First-principles data

gas-phase reaction MoOF4 + SiH(OSiH3)3 → MoH(OSi(OSiH3)3)F4, second reactant: a molecular model of a hydride; surface modeled: silica
functional: r²SCAN-D4//ωB97X-D3(BJ)
remark: not checked against measurements
ΔHr(T = 298 K): -1.4 kJ mol⁻¹

gas-phase reaction Hf(CH3O)3Cp + Si(NH2)4 → Hf(CH3O)2(NH2)Cp + Si(NH2)3(OCH3), second reactant: a molecular model of an amino group; surface modeled: silicon nitride
functional: PBE0-D3(BJ)//ωB97X-D3(BJ)
remark: not checked against measurements
ΔHr(T = 298 K): 24.4 kJ mol⁻¹

gas-phase reaction Mo(C6H6)(CO)3 → Mo(C6H6)(CO)2 + CO
functional: r²SCAN-D4//PBE0-D3(BJ)
remark: the same calculation in ωB97M-V missed its lab check
ΔHr(T = 298 K): 241.8 kJ mol⁻¹

homogeneous gas-phase silylation step TiBr4 + SiH4 → Ti(SiH3)Br3 + HBr
functional: PW6B95-D3(BJ)//ωB97X-D3(BJ)
remark: not checked against measurements
ΔHr(T = 298 K): 157.1 kJ mol⁻¹

the gas-phase protolysis MoH2Cp2 + CH3OH → MoH(CH3O)Cp2 + H2
functional: PW6B95-D3(BJ)//ωB97X-D3(BJ)
remark: the same calculation in ωB97M-V missed its lab check on transition metals' reaction enthalpies
ΔHr(T = 298 K): 23.9 kJ mol⁻¹

gas-phase reaction SeH(OEt) → SeH2 + MeCHO
functional: CCSD(T)//PBE0-D3(BJ)
remark: not checked against measurements
298 K reaction enthalpy: -44.1 kJ mol⁻¹

gas-phase reaction Mo(EtCp)(CO)2(NO) + NH3 → Mo(NH2)(CO)2(NO) + EtCpH
functional: r²SCAN-D4//PBE0-D3(BJ)
remark: not checked against measurements
298 K reaction enthalpy: 194.5 kJ mol⁻¹

the gas-phase reaction SiH3N(C(CH3)(NCH(CH3)2))(CH(CH3)2) → SiH3N(C(CH3)(NCH(CH3)2))(CHCH3) + CH3
functional: r²SCAN-D4//PBE0-D3(BJ)
remark: not checked against measurements
ΔHr(T = 298 K): 273.7 kJ mol⁻¹

gas-phase reaction Al(CH2CHCH2)Cl2 → AlCl2 + CH2CHCH2
functional: CCSD(T)//PBE0-D3(BJ)
remark: not checked against measurements; the program warned about an electronic state
ΔHr(T = 298 K): 280.3 kJ mol⁻¹

gas-phase reaction Al(CH3CH(CH2)CH3)2(Me-amd) → Al(CH3NC(CH2)NCH3)(CH3CH(CH2)CH3) + CH3CH(CH3)CH3, Me-amd: N,N'-dimethylacetamidinate
functional: optB88-vdW//PBE0-D3(BJ)
remark: not checked against measurements
ΔHr(T = 298 K): 128.8 kJ mol⁻¹

gas-phase reaction Ru(tmm)(CO)3 → Ru(tmm)(CO)2 + CO, tmm: trimethylenemethane
functional: PBE0-D3(BJ)
remark: the same calculation in ωB97M-V missed its lab check
ΔHr(T = 298 K): 197.3 kJ mol⁻¹
ΔrS(298 K, 1 bar): 165 J/(mol K)

gas-phase reaction Nb(NtBu)(NMe2)3 → Nb(NtBu)H(NMe2)2 + MeN=CH2
functional: CCSD(T)//PBE0-D3(BJ)
remark: not checked against measurements
298 K reaction enthalpy: 177.6 kJ mol⁻¹

gas-phase oxidative addition Mo(CH2CHCH2)Cp(CO) + NH3 → MoH(CH2CHCH2)(NH2)Cp(CO)
functional: PW6B95-D3(BJ)//ωB97X-D3(BJ)
remark: the same calculation in ωB97M-V missed its lab check on transition metals' reaction enthalpies
ΔHr(T = 298 K): 0.7 kJ mol⁻¹

gas-phase reaction SeHEt → Se + C2H6
functional: ωB97M(2)//PBE0-D3(BJ)
remark: not checked against measurements
298 K reaction enthalpy: 156.1 kJ mol⁻¹

gas-phase reaction AlH(CH3)Cl → AlCl + CH4
functional: RPBE//PBE0-D3(BJ)
remark: not checked against measurements
ΔHr(T = 298 K): 40.1 kJ mol⁻¹

gas-phase reaction W(NEt2)6 → WH(NEt2)5 + EtN=CHMe
functional: r²SCAN-D4//PBE0-D3(BJ)
remark: not checked against measurements
298 K reaction enthalpy: 95.7 kJ mol⁻¹

gas-phase reaction NHCHCHNH → NHCHCN + H2
functional: r²SCAN+rVV10//PBE0-D3(BJ)
remark: not checked against measurements
ΔHr(T = 298 K): 80.0 kJ mol⁻¹

the gas-phase protolysis Ni(CH2CHCH2)Cp + HCOOH → Ni(HCOO)Cp + CH3CHCH2
functional: r²SCAN-D4//ωB97X-D3(BJ)
remark: the same calculation in ωB97M-V missed its lab check on transition metals' reaction enthalpies
ΔHr(T = 298 K): -7.0 kJ mol⁻¹

gas-phase reaction CF2CCHCCF → CF2CCCCF + H
functional: CCSD(T)//PBE0-D3(BJ)
ΔHr(T = 298 K): 351.2 kJ mol⁻¹

gas-phase ligand exchange Ru(C2H5)Cp(CO)2 + Al(CH3)3 → Ru(CH3)Cp(CO)2 + Al(C2H5)(CH3)2
functional: PW6B95-D3(BJ)//ωB97X-D3(BJ)
remark: not checked against measurements
ΔHr(T = 298 K): 13.4 kJ mol⁻¹

gas-phase formation of Ir(CH3)F5 and Al(CH3)2F from IrF6 and Al(CH3)3 via ligand exchange
functional: PBE0-D3(BJ)//ωB97X-D3(BJ)
remark: not checked against measurements; strong spin-orbit coupling is left out
ΔHr(T = 298 K): -194.4 kJ mol⁻¹

gas-phase silylation Ru(CH3)Cp(CO)2 + Si2H6 → Ru(SiH3)Cp(CO)2 + SiH3CH3
functional: PBE0-D3(BJ)//ωB97X-D3(BJ)
remark: not checked against measurements
ΔHr(T = 298 K): -123.2 kJ mol⁻¹

gas-phase reaction CH2CHCHCO → CH2CHCH + CO
functional: ωB97M-V//PBE0-D3(BJ)
remark: not checked against measurements; a species has a lower, rearranged form
ΔHr(T = 298 K): 274.4 kJ mol⁻¹

gas-phase reaction AlCl2(NEtMe) → AlCl2(NHMe) + C2H4
functional: PBE0-D3(BJ)
remark: not checked against measurements
298 K reaction enthalpy: 90.3 kJ mol⁻¹
entropy change of the reaction at 298 K and 1 bar: 163 J/(mol K)